Simulation summary

formula & system & functional & remark & ΔBE(O 1s) vs. defect-free bulk [eV] & initial-state O 1s binding-energy shift with respect to the pristine crystal [eV] & core-hole screening component of the oxygen 1s XPS chemical shift vs. the defect-free crystal [eV] \\
\hline
low quartz (SiO2) & Cu-Mg pair (Cu_i–Mg_Si), charge -1, atom: O with 1 Si at 1.58 Å, 1 Mg at 1.95 Å and 1 Cu at 1.98 Å, 2.0 Å from the defect & r2SCAN ΔSCF & such values missed their lab check & -2.50 & -2.02 & -0.48 \\